Calculated properties

According to PET-MAD-S 1.6 (machine-learned potential), S2Zr in #141 has a total energy with respect to the Fm-3m structure of -188.6 meV atom⁻¹.